DFT results

Task: estimate the MS2 result for SrCaPCl in P3m1.
Answer: cell volume per atom 31.2 Å³ per atom

Task: estimate the DFT-HSE06 result for Rb2FrI2Br in Cm.
Answer: theoretical lowest direct bandgap 4.651 eV

Task: estimate the BEEF-vdW result for ordered RbCl0.25Br0.75 in Pm-3m (-2.4% uniaxial strain along [110]) (remark: without LO-TO splitting).
Answer: top zone-centre optical mode 98 cm^-1

Q: What does DFT (LDA) give for CsCl-type RuSi in Pm-3m?
A: The cell volume per atom is 12.1 Å³ per atom.

Task: estimate the r2SCAN+SOC result for Cs5HBr3F in Cm.
Answer: theoretical lowest direct bandgap 3.684 eV

Q: What does DFT-PBEsol give for GaBNP in P3m1 (-2.4% biaxial strain in the (0001) plane)?
A: The strain along the (0001) plane normal is 0.563 %.

Task: estimate the r2SCAN+SOC result for NiPt2Fe in P4/mmm.
Answer: net magnetization 1.27 Bohr magnetons per atom

Task: estimate the MACE-MPA-0 (machine-learned potential) result for AlGaInAs3 in Cc.
Answer: cell volume per atom 25.4 Å³ per atom

Q: What does DFT-r2SCAN give for AgCu4Sn in F-43m?
A: The density of states N(E) averaged over approximately E_F ± 0.2 eV is 0.379 states/eV per atom, the direction-averaged Drude plasma frequency is 6.776 eV and the orientation-averaged ρλ product is 9.404 10⁻¹⁶ Ω m².

Task: estimate the DFT-r2SCAN result for Pt2Te in P63/mmc (+4.5% uniaxial strain along [1-100]).
Answer: lowest zone-center optical phonon frequency (negative if imaginary) 45.39 cm^-1

Task: estimate the DFT-PBEsol result for CaF2-type nickel disilicide (+6.75% shear strain between [110] and [001]).
Answer: lowest zone-center optical phonon frequency (negative if imaginary) 281.0 cm^-1

Q: What does rVV10 give for GeSn2S2Se4 in P3m1?
A: The lowest zone-center optical phonon frequency (negative if imaginary) is 20.48 cm^-1.